Calculated properties

Crystal & Symmetry & Case & Theory & Result \\
\hline
tetragonal MgInGaTe$_{4}$ & I-4 & at a temperature of 600 K & r2SCAN+rVV10 & phonon frequency at 50% of cumulative κ$_{lat}$ (grain size 100 nm) 33 1/cm; phonon frequency at 90% of cumulative κ$_{lat}$ (grain size 100 nm) 66 1/cm \\
orthorhombic ScAg$_{3}$ & Pmmn & - & r2SCAN meta-GGA & ρ(300 K) 12.0 uOhm cm \\
orthorhombic TlPO$_{4}$ & Cmcm & - & r2SCAN meta-GGA & first moment of the normalized thallium partial phonon density of states 106 1/cm; first moment of the normalized phosphorus partial phonon density of states 623 1/cm; first moment of the normalized oxygen partial phonon density of states 486 1/cm \\
La2WN4 & Fddd & holes & HSE06 + spin-orbit coupling & thermoelectric power at 900 K and a carrier density of 1e+18 cm⁻³ 794 uV/K; thermoelectric power at 900 K and a carrier density of 1e+19 cm⁻³ 596 uV/K; thermoelectric power at 900 K and a carrier density of 1e+20 cm⁻³ 398 uV/K; thermoelectric power at 900 K and a carrier density of 1e+21 cm⁻³ 207 uV/K \\